Simulation summary

Within DFT-PBEsol, tetragonal NiGa₂Se₄ (space group P4̄2m) (remark: without LO-TO splitting) is found to have an ω_max(Γ) of 262 1/cm.
Within DFT-r2SCAN, TiTaSb (space group I4/mmm) (+3.6% shear strain between [001] and [110]) (remark: without LO-TO splitting) is found to have an ω_max(Γ) of 246 1/cm.
GeSi6C (space group P3m1) was studied in PET-OMAD-S (machine-learned potential) (remark: without LO-TO splitting), where its ω_max(Γ) equals 714 1/cm.
orthorhombic BaAl₂Se₂Te₂ (space group Cccm) (+2% uniaxial strain along [100], other dimensions held) was studied in DFT-r2SCAN (remark: without LO-TO splitting), where its ω_max(Γ) equals 394 1/cm.